## LiPbB5O10 (P21/c)
r2SCAN meta-GGA results
magnetic moment: 0.00 μB/atom

## IrOsSbTeS2 (P21, monoclinic)
r2SCAN+rVV10 results
magnetic moment: 0.00 μB/atom

## Ti8Ta3C11 (I4/mmm, tetragonal)
r2SCAN meta-GGA results
magnetic moment: 0.00 μB/atom

## GaHfSe3 (R-3)
r2SCAN+rVV10 results
magnetic moment: 0.00 μB/atom

## Y2C2Te (C2/m, monoclinic)
r2SCAN meta-GGA results
magnetic moment: 0.00 μB/atom

## Nb2IrB3 (P-3m1)
r2SCAN meta-GGA results
magnetic moment: 0.00 μB/atom

## BaSr2Sn2O7 (P42/mnm, tetragonal)
r2SCAN meta-GGA results
magnetic moment: 0.00 μB/atom

## ZnInSb2Se4S2 (P21/m, monoclinic)
r2SCAN+rVV10 results
magnetic moment: 0.00 μB/atom

## Mo41C38 (Imm2, orthorhombic)
GGA-PBEsol results
magnetic moment: 0.00 μB/atom

## Cu6PtO8 (C2/m, monoclinic)
r2SCAN meta-GGA results
magnetic moment: 0.01 μB/atom

## Ir2AgP2Br (I4/mmm, tetragonal)
r2SCAN meta-GGA results
magnetic moment: 0.00 μB/atom

## FeTa2O6 (iron(II) tantalate) (P42/mnm, tetragonal)
r2SCAN+rVV10 results
magnetic moment: 0.00 μB/atom

## K12Pd3Pt(HSO3)4(SO3)4Cl8 (P1, triclinic)
r2SCAN meta-GGA results
magnetic moment: 0.00 μB/atom

## LiSr2IrO6 (I4/m, tetragonal)
HSE06 hybrid DFT results
magnetic moment: 0.00 μB/atom

## Ti3Pt7Au4 (Cmmm, orthorhombic)
r2SCAN meta-GGA results
magnetic moment: 0.00 μB/atom

## Li2BeGeS4 (Pmn21, orthorhombic)
HSEsol results
magnetic moment: 0.00 μB/atom